Computed values

NiAs-type barium oxide (P63/mmc, #194), Ce_Ba defect; r2SCAN with HSE06 band edges (remark: further charges may be stable); unpaired-spin count for q = +2: 0.00; unpaired-spin count for q = +1: 1
Ca5Ga3 (101) surface (I4/mcm, #140), terminated by a half layer of Ca, with Ga, Ca, Ga, Ca and Ca beneath and, on the other side, terminated by a half layer of Ca, with Ga, Ca and Ca beneath; r2SCAN; surface energy averaged over both terminations: 0.79 J/m2; tensile surface stress averaged over both faces and all in-plane directions: -0.1 N/m
tetragonal MnV2O4 (110) surface (I41/a, #88), terminated by a half layer of Mn, with 2 O beneath, from the bulk band edges; HSE06; electron affinity: 2.1 eV
HfOS (P213), Fe on Hf's site; HSE06; transition level ε(-/0) measured from the VBM: 0.33 eV; transition level ε(-/0) measured down from the CBM: 3.68 eV; transition level ε(2-/-) measured from the VBM: 1.97 eV; transition level ε(2-/-) measured down from the CBM: 2.04 eV
C8H4O4Sn (10-1) surface (C2, #5), O-terminated, with HO beneath; r2SCAN+rVV10; outward relaxation of surface O atoms relative to the slab center: -0.20 Å
Ti2V3Fe (R-3m, #166), neutral Vac_V defect, V-rich; r2SCAN; formation enthalpy: 2.8 eV
Ba2MgB2S6 (C2/m), (100) surface, ending in S over Ba; r2SCAN; outward relaxation of surface S atoms relative to the slab center: 0.10 Å
MgAl2O4 (Cmcm), interstitial O, in the growth that favours it most; r2SCAN with HSE06 band edges (remark: further charges may be stable); formation energy with the Fermi level at midgap: 3.92 eV
GdBiO3 (Cm, #8); r2SCAN; average volume per atom: 17 A^3/atom
CaIn (Pm-3m), (110) surface, ending in CaIn over CaIn; r2SCAN; work function φ: 3.2 eV
half-Heusler yttrium platinum antimonide (100) surface, YSb-terminated, with Pt beneath, from the bulk band edges; HSE06; ionization potential: 3.3 eV
CdGaPS (R3m, #160), Ga_Cd defect, in the growth that favours it most; r2SCAN with HSE06 band edges; formation energy with the Fermi level at midgap: -0.15 eV
Fe2MnAl (I4mm, #107), dilute solid solution of silicon; r2SCAN (remark: it replaces Al; with a chemical potential of -0.63 eV for the replaced atom); dissolution energy from the elemental solute: -0.77 eV
K2PdS8O26 (P-1), (010) surface, ending in O over O and O; r2SCAN; tensile surface stress τ averaged over in-plane directions: 0.0 N/m
manganese(III) fluoride (MnF3) (C2/c, #15), (10-1) facet, F-terminated, with MnF beneath; r2SCAN+U; local magnetic moment of the topmost Mn atoms: 3.15 μB
PbSnTe2 (R-3m, #166), V_Te defect; r2SCAN+rVV10 with HSE06 band edges (remark: further charges may be stable); transition level ε(0/2+) measured from the VBM: 0.40 eV; transition level ε(0/2+) measured down from the CBM: 0.26 eV